Calculated properties

Crystal	Symmetry	System	Method	Remark	Result
CSi	P63mc, No. 186	Ta on Si's site at the C core of the Frank partial of vacancy type, polytype 4H, Burgers vector b = 1/4[0001], line sense ⟨11-20⟩, fault lying in (0001), best core structure located, defects 12.3 Å apart along the core	dielectric-dependent r2SCAN hybrid on r2SCAN geometries	the same calculation in r2SCAN missed its lab check in Si	binding energy to the dislocation (positive if they attract, charge +1) 1.98 eV
GaAs	F-43m	N on As's site at the perfect screw dislocation, Burgers vector 1/2⟨110⟩, line along ⟨110⟩, core structure: glide set, reconstructed with a double period, one defect per 16.0 Å of line	r2SCAN meta-GGA	this method missed its lab check in Si	binding energy to the dislocation (positive if they attract, Fermi level 0.14 eV above the valence band) 0.54 eV; binding energy to the dislocation (positive if they attract, Fermi level 0.79 eV above the valence band) 1.10 eV
InP	F-43m, No. 216	Mn on In's site at the P core of the 30° Shockley partial, Burgers vector 1/6⟨112⟩, line along ⟨110⟩, glide plane (111), core structure: glide set, with its core atoms paired along the line, one defect per 16.7 Å of line	HSE06 on r2SCAN geometries	the same calculation in r2SCAN missed its lab check in Si; includes the potential of a charged line, which depends on the cell	binding energy to the dislocation (positive if they attract, Fermi level 0.55 eV above the valence band) 0.38 eV; binding energy to the dislocation (positive if they attract, Fermi level 1.29 eV above the valence band) 0.38 eV
AlAs	F-43m, No. 216	interstitial Zn at the Al core of the 30° Shockley partial, Burgers vector 1/6⟨112⟩, line along ⟨110⟩, glide plane (111), core structure: glide set, with its core atoms paired along the line, one defect per 16.1 Å of line	HSE06 on r2SCAN geometries	the same calculation in r2SCAN missed its lab check in Si	binding energy to the dislocation (positive if they attract, charge 0) 1.06 eV
Ge	Fd-3m, No. 227	interstitial Cl at the 90° Shockley partial, Burgers vector 1/6⟨112⟩, line along ⟨110⟩, glide plane (111), core structure: glide set, with the single-period reconstruction, one defect per 16.1 Å of line	r2SCAN meta-GGA	this method missed its lab check in Si; the clean core has a lower form, which was corrected for; the core shifts or is rebuilt, so it depends on the defects' spacing; may include the metastable core's own relaxation	binding energy to the dislocation (positive if they attract, charge +1) 1.45 eV
GaSb	F-43m, No. 216	B on Ga's site at the Sb core of the 30° Shockley partial, Burgers vector 1/6⟨112⟩, line along ⟨110⟩, glide plane (111), core structure: glide set, with its core atoms paired along the line, one defect per 17.3 Å of line	r2SCAN meta-GGA	this method missed its lab check in Si	binding energy to the dislocation (positive if they attract, charge 0) 0.25 eV